Simulation summary

Compound & Space group & System & Functional & Remark & Result \\
\hline
half-Heusler RhHfAs & - & neutral rhodium monovacancy, 24-atom supercell, referenced to the pure elements & r2SCAN+rVV10 & doubtful: it includes the strain energy of another functional's geometry & E$_f$ 2.73 eV \\
orthorhombic Bi$_2$Ni$_2$HfMg & #43 & neutral hafnium self-interstitial, periodic cell with 24 atoms & LDA & doubtful & net spin magnetization integrated over the cell 0.001 Bohr magnetons; largest atomic spin magnetic moment 0.000 Bohr magnetons \\